Calculated properties

When rhombohedral MoNi$_4$ in #166 (keeping the MoPd$_4$ lattice) is calculated with EAM (force field), the elastic stiffness constant C$_{44}$ is 12.12 GPa, the ν$_H$ is 0.392, the polycrystalline P-wave velocity is 3.502 km s⁻¹, the shear sound speed (polycrystalline) is 1.479 km s⁻¹ and the Debye temperature (elastic) is 200.6 K.
When CuBiTe2 in I-42d is calculated with SevenNet-0 (machine-learned potential), the elastic stiffness constant C$_{44}$ is 4.42 GPa, the ν$_H$ is 0.450, the polycrystalline P-wave velocity is 2.607 km s⁻¹, the shear sound speed (polycrystalline) is 0.785 km s⁻¹ and the Debye temperature (elastic) is 81.97 K.
When Ag9Cu in P4/m is calculated with GFN1-xTB (tight binding), the elastic stiffness constant C$_{44}$ is 29.73 GPa, the ν$_H$ is 0.409, the polycrystalline P-wave velocity is 3.858 km s⁻¹, the shear sound speed (polycrystalline) is 1.515 km s⁻¹ and the Debye temperature (elastic) is 193.4 K.
We ran PET-OMAD-S (machine-learned potential) on trigonal Nb$_6$C$_5$N in #162 and found that its elastic stiffness constant C$_{44}$ is 115.4 GPa, its ν$_H$ is 0.279, its polycrystalline P-wave velocity is 7.767 km s⁻¹, its shear sound speed (polycrystalline) is 4.303 km s⁻¹ and its Debye temperature (elastic) is 644.6 K.
We ran SevenNet-0 (machine-learned potential) on trigonal Zr$_6$C$_2$N in #162 (remark: doubtful: the cell is unstable against strain in DFT) and found that its elastic stiffness constant C$_{44}$ is 37.25 GPa and its ν$_H$ is 0.342.
We ran r2SCAN on tetragonal Rb$_2$MnBr$_4$ in #139 (remark: not the ground state) and found that its elastic stiffness constant C$_{44}$ is 4.93 GPa, its largest single-site spin moment (m$_{max}$) is 4.625 μ_B, its ν$_H$ is 0.313, its polycrystalline P-wave velocity is 2.850 km s⁻¹, its shear sound speed (polycrystalline) is 1.487 km s⁻¹ and its Debye temperature (elastic) is 151.9 K.
We ran MACE-MPA-0 (machine-learned potential) on Pd2BiTe in P-6m2 and found that its elastic stiffness constant C$_{44}$ is 24.72 GPa, its ν$_H$ is 0.372, its polycrystalline P-wave velocity is 3.341 km s⁻¹, its shear sound speed (polycrystalline) is 1.506 km s⁻¹ and its Debye temperature (elastic) is 178.6 K.
We ran SevenNet-l3i5 (machine-learned potential) on hexagonal TaSiSe$_2$ in #194 and found that its elastic stiffness constant C$_{44}$ is 10.90 GPa, its ν$_H$ is 0.313, its polycrystalline P-wave velocity is 3.558 km s⁻¹, its shear sound speed (polycrystalline) is 1.855 km s⁻¹ and its Debye temperature (elastic) is 222.4 K.
When rhombohedral Y$_5$N in #166 is calculated with SevenNet-l3i5 (machine-learned potential), the elastic stiffness constant C$_{44}$ is 8.39 GPa, the ν$_H$ is 0.373, the polycrystalline P-wave velocity is 3.968 km s⁻¹, the shear sound speed (polycrystalline) is 1.783 km s⁻¹ and the Debye temperature (elastic) is 198.7 K.
When tetragonal LuFeC$_2$ in #129 is calculated with PET-OMat-S (machine-learned potential), the elastic stiffness constant C$_{44}$ is 66.32 GPa, the ν$_H$ is 0.283, the polycrystalline P-wave velocity is 5.744 km s⁻¹, the shear sound speed (polycrystalline) is 3.158 km s⁻¹ and the Debye temperature (elastic) is 472.9 K.
When Cd2Hg2SSe3 in R3m is calculated with PET-MAD-S 1.6 (machine-learned potential), the elastic stiffness constant C$_{44}$ is 12.11 GPa, the ν$_H$ is 0.374, the polycrystalline P-wave velocity is 3.231 km s⁻¹, the shear sound speed (polycrystalline) is 1.448 km s⁻¹ and the Debye temperature (elastic) is 159.4 K.
When hexagonal ordered W$_{0.8}$Mo$_{0.2}$N in #187 is calculated with PET-OMat-S (machine-learned potential), the elastic stiffness constant C$_{44}$ is 87.92 GPa, the ν$_H$ is 0.334, the polycrystalline P-wave velocity is 6.088 km s⁻¹, the shear sound speed (polycrystalline) is 3.038 km s⁻¹ and the Debye temperature (elastic) is 466.0 K.
When trigonal Zn$_2$BeCd$_3$Se$_6$ in #156 is calculated with PET-MAD-S 1.6 (machine-learned potential), the elastic stiffness constant C$_{44}$ is 17.82 GPa, the ν$_H$ is 0.328, the polycrystalline P-wave velocity is 3.931 km s⁻¹, the shear sound speed (polycrystalline) is 1.989 km s⁻¹ and the Debye temperature (elastic) is 227.8 K.
We ran PBEsol on rhombohedral CdInAsS in #160 and found that its elastic stiffness constant C$_{44}$ is 18.97 GPa, its ν$_H$ is 0.329, its polycrystalline P-wave velocity is 4.088 km s⁻¹, its shear sound speed (polycrystalline) is 2.065 km s⁻¹ and its Debye temperature (elastic) is 230.9 K.
When Ca6IrO in P-31m is calculated with PBEsol, the elastic stiffness constant C$_{44}$ is 5.77 GPa, the ν$_H$ is 0.341, the polycrystalline P-wave velocity is 3.415 km s⁻¹, the shear sound speed (polycrystalline) is 1.676 km s⁻¹ and the Debye temperature (elastic) is 178.8 K.
We ran PBEsol on rhombohedral HgInPS in #160 (keeping the HgInPSe lattice) and found that its elastic stiffness constant C$_{44}$ is 21.70 GPa, its ν$_H$ is 0.274, its polycrystalline P-wave velocity is 3.683 km s⁻¹, its shear sound speed (polycrystalline) is 2.056 km s⁻¹ and its Debye temperature (elastic) is 227.2 K.